DFT results

Task: estimate the r2SCAN result for GaInY4 (P2_1/m).
Answer: NN Y–Ga separation 2.88 Å and NN Y–In separation 3.12 Å